Calculated properties

compound; space group; case; functional; result
trigonal HfTa₃C₂; P3̄m1; -; r²SCAN; DOS within ~0.4 eV of E_F 0.464 states/eV per atom
tetragonal Si₅GeSn₄; I4̄m2; P at the Si position (site 3 of 3), 1 of 15 replaced; HSE; "theoretical width of the largest electronic gap close to E_F 0.429 eV; theoretical energy of the lowest unoccupied state relative to the highest occupied state 0.000 eV"